r2SCAN predicts that a neutral V vacancy in NbVO5 (space group P4/nmm) has a M_tot(with vacancy) − M_tot(pristine) of 1 μB.

r2SCAN+U gives a neutral O-site vacancy in trigonal BaAg2MnV2O8 (space group #147) a M_tot(with vacancy) − M_tot(pristine) of 0.00 μB.

r2SCAN predicts that a neutral O-site vacancy in monoclinic La3Nb8O24 (space group #12) has a M_tot(with vacancy) − M_tot(pristine) of 0.00 μB.

r2SCAN predicts that a neutral In vacancy in phi-AgIn2 (space group I4/mcm) has a M_tot(with vacancy) − M_tot(pristine) of 0.00 μB.